Calculated properties

formula; system; method; remark; s-channel spin population in the atom's projector augmented-wave sphere [electrons]; α minus β p-electron population in the atom's PAW sphere [electrons]; d component of the site-projected spin magnetisation (PAW sphere) [electrons]
amorphous InGaZnO4 (cooled at 270 K/ps); "In atom (neighbours O at 2.02, 2.06, 2.09 and 2.10 Å; nearest metal In at 3.08 Å; 2.66 Å from the defect) at an O vacancy (charge +1; the missing O was bonded to 1 In and 2 Zn; nearest metals Zn at 1.9 Å, Zn at 2.0 Å, In at 2.7 Å, Ga at 3.6 Å and Zn at 3.6 Å)"; r2SCAN; "a learned potential made the glass; this form is never the stable one in HSE06"; 0.002; 0.001; 0.001